Simulation summary

* Ir-Pd-Cu-Ga compound IrPdCuGa (F-43m, cubic): SOGGA (remark: without LO-TO splitting) top zone-centre optical mode 224 cm-1